Simulation summary

DFT (r2SCAN) run on LuBiO3 (space group R3c), (01-12) surface finished: surface energy = 0.78 J/m2
r2SCAN+rVV10 run on Tc₂HfPa (space group Fm3̄m, No. 225), (331)-oriented surface finished: surface energy = 2.19 J/m2
r2SCAN+rVV10 run on α-GaCuO₂, (011̄2)-oriented surface finished: surface energy = 1.07 J/m2
DFT (r2SCAN) run on PoO₂ (space group Pbca, No. 61), (110)-oriented surface finished: surface energy = 0.55 J/m2
DFT (r2SCAN) run on AlPt₂CaSi (space group P4/nmm, No. 129), (104)-oriented surface finished: surface energy = 1.22 J/m2
DFT (r2SCAN) run on Co5Ir3 (space group C2/c), (221) surface finished: surface energy = 2.34 J/m2
r2SCAN+rVV10 run on Sn₄SI₆ (space group C2/m, No. 12), (201̄)-oriented surface finished: surface energy = 0.22 J/m2
DFT (r2SCAN) run on Al₃Fe₄Si (space group I4/mmm, No. 139), (110)-oriented surface finished: surface energy = 1.71 J/m2
DFT (r2SCAN) run on Zr6Nb2O17 (space group C2), (711) surface finished: surface energy = 1.23 J/m2
DFT (r2SCAN) run on Co₈LaSi₅ (space group I4/mcm, No. 140), (100)-oriented surface finished: surface energy = 2.12 J/m2
DFT (r2SCAN) run on IrY₃O (space group Cmcm, No. 63), (132)-oriented surface finished: surface energy = 1.07 J/m2
DFT (r2SCAN) run on BaAg2SnTe4 (space group I222), (031) surface finished: surface energy = 0.29 J/m2
r2SCAN+rVV10 run on LaTh2As3 (space group C2/m), (10-1) surface finished: surface energy = 0.97 J/m2
r2SCAN+rVV10 run on IrNaSe₂ (space group R3̄m, No. 166), (101̄4)-oriented surface finished: surface energy = 0.77 J/m2
r2SCAN+rVV10 run on FeRh5Ga4 (space group P4/mmm), (203) surface finished: surface energy = 2.39 J/m2
DFT (r2SCAN) run on Cu₃Pd₄Ge (space group I4/mmm, No. 139), (114)-oriented surface finished: surface energy = 1.46 J/m2